DFT results

When HgCdO2 (C2/m) is calculated with r²SCAN, the density is 8.89 g/cm³, the energy above competing phases is -17 meV/atom and the cohesive energy is 2.66 eV/atom.
We ran r²SCAN on Ag₇Cd₄InGe₄S₁₆ (No. 1) and found that its density is 4.72 g/cm³, its energy above competing phases is 50 meV/atom and its cohesive energy is 3.23 eV/atom.
We ran r²SCAN on MoOsBe (No. 46) and found that its density is 13.35 g/cm³, its energy above competing phases is -39 meV/atom, its cohesive energy is 6.09 eV/atom and its states at Fermi level is 0.58 per eV per atom.
When Ti₃SbN (No. 63) is calculated with r²SCAN, the density is 6.25 g/cm³, the energy above competing phases is 13 meV/atom, the cohesive energy is 5.39 eV/atom and the states at Fermi level is 0.76 per eV per atom.
We ran r²SCAN on Hf₂Ta₂Al₃ (No. 191) and found that its density is 10.72 g/cm³, its energy above competing phases is -11 meV/atom, its cohesive energy is 6.05 eV/atom and its states at Fermi level is 0.47 per eV per atom.
We ran r²SCAN+rVV10 on HgCdTeSe (No. 24) and found that its density is 6.83 g/cm³, its energy above competing phases is 46 meV/atom and its cohesive energy is 2.20 eV/atom.
As measured, LaMg2 (Fd-3m) has a density of 3.677 g/cm³. We ran r²SCAN on LaMg2 (P63/mmc) and found that its density is 3.67 g/cm³, its energy above competing phases is 13 meV/atom, its cohesive energy is 2.59 eV/atom and its states at Fermi level is 0.96 per eV per atom.
We ran r²SCAN on InAl₄Sb₅ (No. 44) and found that its density is 4.52 g/cm³, its energy above competing phases is 4 meV/atom and its cohesive energy is 3.21 eV/atom.
When Zn₂HfO₄ (No. 12) is calculated with r²SCAN, the density is 6.96 g/cm³, the energy above competing phases is 68 meV/atom and the cohesive energy is 5.45 eV/atom.
We ran r²SCAN+rVV10 on Ca₃CuSi₂ (No. 62) and found that its density is 2.77 g/cm³, its energy above competing phases is 48 meV/atom, its cohesive energy is 3.85 eV/atom and its states at Fermi level is 0.55 per eV per atom.
We ran r²SCAN on Mg2Zr5O12 (P-1) and found that its density is 5.20 g/cm³, its energy above competing phases is 44 meV/atom and its cohesive energy is 7.01 eV/atom.
We ran r²SCAN+rVV10 on Hg₃Cd₈RuTe₁₂ (No. 1) and found that its density is 6.39 g/cm³, its energy above competing phases is 122 meV/atom and its cohesive energy is 2.37 eV/atom.